Computed values

Calculations on YPI (space group C2/m) with r²SCAN+rVV10 yield a crystal density of 4.35 g/cc, a cohesion energy of 4.51 eV per atom and a Fermi-level density of states of 0.102 per eV per atom.